Calculated properties

r2SCAN+rVV10 run on Mo(110) with 5.4 Cl/nm² on the terrace, etch step *MoOCl + *Cl → MoOCl2(g) (the Mo is an adatom, and takes Cl from the terrace), surface unit cell of 1.12 nm² finished: Bader charge of the reacting Cl atom at the transition state = -0.63 e